DFT results

Al(CH₃)₃* dissociation into Al(CH₃)₂* and CH₃* on O-precovered Mo(110) (6.2 O/nm²), simulation cell of 1.12 nm² in the surface plane
functional: harmonic transition-state theory on r²SCAN+rVV10//rev-vdW-DF2
remark: the same calculation in rev-vdW-DF2 missed its lab check on clean surfaces' barriers; may be too fast, as any rise to the separated fragments isn't counted
log10 of the reactive sticking coefficient at 300 °C, neglecting site blocking by the layer: 0.0

HCHO(a) → CH₂(a) + O(a) on the Ru(0001) surface with a preadsorbed chlorine density of 5.9 atoms/nm², simulation cell of 1.02 nm² in the surface plane
functional: harmonic transition-state theory on r²SCAN+rVV10//rev-vdW-DF2
remark: the same calculation in rev-vdW-DF2 missed its lab check on clean surfaces' barriers; any barrier to entering the layer is left out
log10 of the reactive sticking coefficient at 300 °C, neglecting site blocking by the layer: -3.8